DFT results

When a neutral Ti vacancy in Ti2Mo8Ge3Si3 in P1 (32-atom cell, from the pure elements) is calculated with PET-OMat-S (machine-learned potential), the formation energy is 2.50 eV.
When the (100) surface plane of NbMoN in P4/nmm (7.7 Å thick film) is calculated with DFT (r2SCAN), the work function φ is 3.76 eV.
We ran SevenNet-0+D3(BJ) (machine-learned potential) on MgNd2TiO6 in P21/c and found that its heat of formation is -3.35 eV/atom.
We ran DFT (PBEsol) on Au substituting for Ni in RhNi2Zn3 in P4/mmm (1 in 8) and found that its density of states within about 0.4 eV of the Fermi energy is 0.392 states/eV per atom.